DFT results

Compound, Space group, System, Theory, Remark, Result
bismuth telluride (BiTe2), C2/m, "two-dimensional structure, 1L", r²SCAN+rVV10, -, cleaving energy 0.37 J/m2
tantalum nitride (Ta4N5), I4/m, "Sb_Ta center, 1 out of 16", HSEsol, -, density of states N(E) averaged over approximately EF ± 0.4 eV 0.141 states/eV per atom
AsP3, -, "Pb substituting for As in a sheet, 1 in 12", PBEsol+D3(BJ), -, computed largest energy gap near the Fermi level 0.915 eV; computed E_LUMO − E_HOMO 0.000 eV
Ti3Cu2Al4, C2/m, "(110) surface, 11.2 Å film", GGA-PBEsol, -, WF 4.04 eV
potassium thallium telluride (KTlTe2), I4/mcm, -, HSE, -, computed largest energy gap near the Fermi level 0.850 eV; computed E_LUMO − E_HOMO 0.850 eV
Ca2GeS4, Fddd, "(001)-oriented surface, t_film = 11.3 Å", r²SCAN, -, surface energy γ 0.44 J/m2
ordered In0.75Al0.25N, Pmm2, "V_Al^{0} center, 32-atom host supercell", WC, -, computed E_LUMO − E_HOMO 0.112 eV
YMn2B2, I4/mmm, "(100) surface, 5.1 Å film", r²SCAN, doubtful, WF 4.12 eV
InAlPSb, Cc, "(010) surface, 4.2 Å film", GGA-PBEsol, -, surface energy γ 0.52 J/m2
BeZn3SeS3, R3m, -, OFR2, -, electron effective mass 0.24 m_0
Fe5Si3, P63/mcm, "In substituting for Fe (15-fold site), 1 in 20", GGA-PBEsol, -, ΔE_sub 1.79 eV
Pd-Au compound PdAu8, I4/mmm, "(110)-oriented surface, t_film = 6.1 Å", HSE, -, WF 4.96 eV
Hf-Ni-Au compound Hf2Ni2Au, P4/mbm, -, PET-OMat-S (machine-learned potential), -, C44 78.65 GPa; Hill-averaged Poisson ratio 0.328; vL (polycrystal) 4.215 km/s; S-wave velocity of the polycrystalline material 2.134 km/s; ΘD (elastic) 281.9 K
strontium ruthenium rhodium phosphide (SrRuRhP2), I-4m2, "Hf_Sr center, 1 out of 5", PET-MAD-S 1.6 (machine-learned potential), doubtful: the cell's symmetry or starting geometry may have kept it from a lower structure, ΔE_sub 3.29 eV
yttrium zirconium nitride (YZr2N3), I4/mmm, "C_N center (next to 1 Y and 5 Zr), 1 out of 15", r²SCAN+rVV10, -, ΔE_sub 1.63 eV
GeMoSi, P3212, -, rSCAN, -, formation energy -0.22 eV/atom
α-O4Sr2V, I4/mmm, "Cu_V center, 1 out of 5", HSE, -, density of states N(E) averaged over approximately EF ± 0.4 eV 0.000 states/eV per atom; net spin magnetic moment per cell 3 μB; highest spin moment of any atom 0.806 μB
C3N6Y2, C2/m, -, DD-r²SCANH, -, computed largest energy gap near the Fermi level 4.423 eV; computed E_LUMO − E_HOMO 4.423 eV
YFe4Si2, P42/mnm, "(100) surface, 10.5 Å film", PET-OMat-S (machine-learned potential), -, surface energy γ 2.01 J/m2
Ta-Pd-Cu compound TaPd2Cu, P4/mmm, "(110)-oriented surface, t_film = 10.0 Å", LDA, -, density of states N(E) averaged over approximately EF ± 0.2 eV 0.651 states/eV per atom
CMn2ScSi2Y, Cm, -, r²SCAN+rVV10, -, net spin moment 0.45 μB/atom
cesium titanium telluride (CsTiTe2), C2/c, -, LDA, doubtful: it includes the strain energy of another functional's geometry, formation energy -0.84 eV/atom
Ca2MnNi4As3, P-4m2, "neutral Ni vacancy (site 2 of 3), 30-atom cell", LDA, not the ground state, density of states N(E) averaged over approximately EF ± 0.4 eV 0.640 states/eV per atom; spin polarisation near the Fermi level 1.81 %; net spin magnetic moment per cell 11.7 μB; highest spin moment of any atom 3.809 μB
ordered Hf0.5Zr0.5TaSi, -, "(100) surface slab, ≈8-Å-thick layer", r²SCAN, -, WF 4.16 eV